a CH3Br surface species on ScSi(010) with Sc and Si in the topmost layer (axis lengths c < a < b) was studied in rev-vdW-DF2, where its shortest interfacial Br–Sc bond, adsorbate Br to surface Sc equals 2.94 Å, its internal C-H bond length of the adsorbate equals 1.09 Å and its internal C-Br bond length of the adsorbate equals 2.05 Å.